Simulation summary

trigonal In$_{2}$Al$_{4}$N$_{5}$P (P3m1) was studied in PET-MAD-S 1.6 (machine-learned potential), where its wavenumber of the lowest-lying optical phonon at the Brillouin zone centre (negative if imaginary) equals 47.98 cm^-1.
monoclinic TiNb$_{2}$N$_{3}$ (C2/m) (C2/m order) was studied in PW91, where its DOS near E$_{F}$ (about ±0.4 eV) equals 0.447 states/eV per atom.
orthorhombic In$_{2}$Ga$_{2}$PSb$_{3}$ (Amm2) (+2.4% biaxial strain in the (001) plane) was studied in DFT-PBEsol, where its maximum distance from In to its first-shell neighbors equals 2.841 Å and its relative change in the (001) interplanar spacing equals -2.575 %.
monoclinic Hf$_{5}$C$_{5}$O$_{2}$ (C2/m) was studied in WC, where its DOS near E$_{F}$ (about ±0.4 eV) equals 0.156 states/eV per atom.
orthorhombic GeSi$_{2}$O$_{6}$ (C222) (+2% biaxial strain in the (100) plane, other dimensions held) was studied in DFT-PBEsol, where its strain energy equals 8.676 meV atom⁻¹ and its ⟨σ$_{∥}$⟩ (tension positive) equals 4.821 GPa.
monoclinic TaNbO$_{5}$ (P2$_{1}$/m) was studied in DFT-PBEsol, where its length of lattice vector a equals 3.909 Å, its unit-cell parameter b equals 3.829 Å, its c-axis length equals 12.93 Å, its theoretical density equals 6.071 g/cm³, its ⟨d$_{NN}$⟩ equals 1.880 Å and its angle β between the conventional lattice vectors a and c equals 90.52 °.
TiMo6Al (Pm-3) (-3% uniaxial strain along [111]) was studied in EAM (force field), where its cell volume per atom equals 16 Å3/atom.
Within revTPSS, InGaSb2 (P3m1) is found to have an E$_{form}$ of 0.0 eV atom⁻¹.
Ta2O5 (C2/m) (+2% biaxial strain in the (100) plane, other dimensions held) was studied in PET-OMat-S (machine-learned potential), where its strain energy equals 8.785 meV atom⁻¹ and its ⟨σ$_{∥}$⟩ (tension positive) equals 3.587 GPa.
VSiO4 (I41md) was studied in DFT (r2SCAN), where its cell volume per atom equals 9 Å3/atom.
rhombohedral PbMgSe$_{2}$ (R-3m) (at 1 GPa) was studied in DFT-PBEsol, where its cell volume per atom equals 24 Å3/atom.
trigonal WSiC$_{2}$ (P3m1) was studied in DFT-PBE, where its theoretical density equals 8.362 g/cm³, its ⟨d$_{NN}$⟩ equals 1.947 Å, its length of lattice vector a equals 3.116 Å, its c-axis length equals 11.14 Å and its W-site bond length averaged over the 4 nearest neighbours equals 2.050 Å.
Within DFT-PBE, cubic BaCaYBiO$_{6}$ (F-43m) (on the lattice of BaCaYNbO6) is found to have a ⟨d$_{NN}$⟩ of 2.254 Å and a Bi-site bond length averaged over the 6 nearest neighbours of 2.061 Å.
Within DFT (LDA), rhombohedral InAlNSb (R3m) (+1% biaxial strain in the (0001) plane) is found to have a relative change in the (0001) interplanar spacing of -0.708 %.
orthorhombic HfNbTi$_{2}$Si$_{4}$ (Pmmm) (+1.6% biaxial strain in the (100) plane) was studied in DFT-PBEsol, where its maximum distance from Hf to its first-shell neighbors equals 2.958 Å and its relative change in the (100) interplanar spacing equals -1.487 %.
Within DFT-PBEsol, trigonal CoRu$_{2}$ (P-3m1) is found to have a free-carrier plasma energy in the c direction of 6.898 eV, a mean ρ$_{0}$ × λ over crystal directions of 4.216 10⁻¹⁶ Ω m², a product of resistivity and electron mean free path in the ab plane of 3.892 10⁻¹⁶ Ω m² and a c-axis resistivity–mean free path product of 5.056 10⁻¹⁶ Ω m².
cubic HfRuCoNi (F-43m) was studied in PBE+rVV10L, where its cell volume per atom equals 14 Å3/atom.
Within DFT-PBEsol, D022 titanium trialuminide (at 6 GPa) is found to have a wavenumber of the lowest-lying optical phonon at the Brillouin zone centre (negative if imaginary) of 218.9 cm^-1.
Within DFT (r2SCAN), 8H-zinc monosulfide (-1% uniaxial strain along [0001]) is found to have a length of lattice vector a of 3.817 Å, a c-axis length of 24.65 Å, a theoretical density of 4.161 g/cm³, a ⟨d$_{NN}$⟩ of 2.324 Å, a minimum first-shell distance around Zn of 2.323 Å and a maximum distance from Zn to its first-shell neighbors of 2.332 Å. In the lab, unstrained ZnS (8H, P63mc) shows a = 3.82, c = 24.96 Å. In the lab, unstrained ZnS (wurtzite, P63mc) shows a density of 4.1 g/cm³ (synthetic).
Within DFT (r2SCAN), tetragonal PbZnSSe (P4/mmm) is found to have a theoretical density of 6.807 g/cm³, a ⟨d$_{NN}$⟩ of 2.780 Å, a length of lattice vector a of 4.103 Å, a c-axis length of 5.559 Å and a Zn-site bond length averaged over the 6 nearest neighbours of 2.861 Å.
Within HSE06@PBE, monoclinic Hf$_{3}$GeSi$_{2}$N$_{8}$ (Pm) is found to have a calculated lowest direct bandgap of 3.309 eV.
L12 MgAg3 (Pm-3m) (+1.5% biaxial strain in the (001) plane) was studied in DFT-PBEsol, where its theoretical density equals 8.423 g/cm³, its ⟨d$_{NN}$⟩ equals 2.879 Å, its minimum first-shell distance around Mg equals 2.879 Å, its maximum distance from Mg to its first-shell neighbors equals 2.928 Å and its relative change in the (001) interplanar spacing equals -1.922 %.
monoclinic YInGaP$_{3}$ (C2/m) was studied in PET-OMat-S (machine-learned potential), where its wavenumber of the lowest-lying optical phonon at the Brillouin zone centre (negative if imaginary) equals -163.2 cm^-1.
monoclinic SnSi$_{2}$GeO$_{8}$ (C2) (+3.6% uniaxial strain along [010]) was studied in DFT-PBEsol, where its cell volume per atom equals 16 Å3/atom.